rutile SnO2 (P42/mnm), W on Sn's site next to a vacancy of Sn, in the lowest form on its migration path | DFT (PBEsol) (remark: not checked against measurements) | relaxation volume at charge -2, Fermi level at the top of the valence band 3.1 Å3 | defect relaxation volume in charge state -2 at EF = E_CBM -14.1 Å3
zinc-blende Ge0.5Si0.5, substitutional Ni on the Ge site | DD-RSH-CAM (remark: less sure for a partly filled d or f shell; a charge may not be stable; this method missed its lab check) | trap level Et − Ev (1−/2−) 0.88 eV | trap depth Ec − Et (1−/2−) 0.13 eV
monolayer In2Se3 with the α-In2Se3-type structure, at -4% biaxial strain, in a form with sixfold metals and the middle anion moved along a lattice vector, on the polar form's lattice | DFT-LDA (remark: not checked against measurements) | relative energy with respect to the polar structure -122.22 meV per 5-atom cell
gaseous AlHBr2, name: dibromohydridoaluminium | PBE0-D3(BJ)//ωB97X-D3(BJ) | first vertical ionization energy 10.56 eV | adiabatic ionization energy 10.16 eV
the aqueous cleavage of the Zn-O bond of Zn(OH)(H2O)2-OSn(OH)3 (a cluster model of an oxide of In, Ga, Zn or Sn, such as IGZO or ITO) by F⁻, 3 further explicit waters, etchant at 1 mol/L, a path on which the metal first binds the new group | PBE0-D3(BJ)/SMD//B3LYP-D4 (remark: this method missed its lab check; the metal has fewer neighbors than in many solids, so may react far more easily than its film; the metal may hold too few waters; ωB97M-V's barriers on metals are below measured ones; forms with a further bridge, which can be much lower, were left out) | Gibbs energy of activation at 25 °C taken as the largest increase from the reactants or any preceding minimum 35.0 kJ/mol | log10 of the reaction rate per bond in 1/s from the Eyring equation at 25 °C with 1 M etchant 6.7
gaseous BiCl3⁻, doublet, anion of: bismuth trichloride | ωB97X-D3(BJ) | zero-point energy EZP 0.057 eV
formation of 2 O* from surface-bound O2 on the (111) facet of Rh with an adlayer of 1.9 acetylacetonate ligands per nm², 1.57 nm² cell, acac: acetylacetonate | harmonic transition-state theory on optB88-vdW//rev-vdW-DF2 (remark: the same calculation in rev-vdW-DF2 missed its lab check on clean surfaces' barriers) | log10(k1/s⁻¹), forward step, T = 200 °C 12.4 | log10(k1/s⁻¹), forward step, T = 300 °C 12.5 | log10(k1/s⁻¹), forward step, T = 400 °C 12.6 | log10(k_rev/s⁻¹) at 300 °C, per site at unit coverages -8.9
gaseous RhCp(NCMe), name: (acetonitrile)(cyclopentadienyl)rhodium | ωB97M-V//ωB97X-D3(BJ) | spin multiplicity of the lowest electronic state 3